Simulation summary

Task: estimate the DFT (r2SCAN) result for an In vacancy near the interface of Al2O3 on As-terminated In0.5Ga0.5As(001) (5.4 Å into the In0.5Ga0.5As from interface 2, the lower As-terminated (001) face of In0.5Ga0.5As against Al2O3, at a site bonded to 4 As) (remark: one site in one model; one charge is only metastable; the same calculation in HSE06 missed its lab check).
Answer: thermodynamic charge transition level ε(0/-1) referenced to the In₀.₅Ga₀.₅As valence band maximum -0.07 eV, thermodynamic charge transition level ε(-1/-2) referenced to the In₀.₅Ga₀.₅As valence band maximum 0.77 eV, thermodynamic charge transition level ε(-1/-3) referenced to the In₀.₅Ga₀.₅As valence band maximum 0.65 eV and thermodynamic charge transition level ε(-2/-3) referenced to the In₀.₅Ga₀.₅As valence band maximum 0.54 eV